Computed values

At the HSE06 level, a vacant O site next to a vacant Hf site in polar orthorhombic HfO₂ [Pca2₁] (remark: the host may rearrange around v_Hf–v_O(+2); a lower state of v_Hf–v_O(+2) may be missing; shallow levels aren't counted) shows a maximum stable defect charge q of 2 e.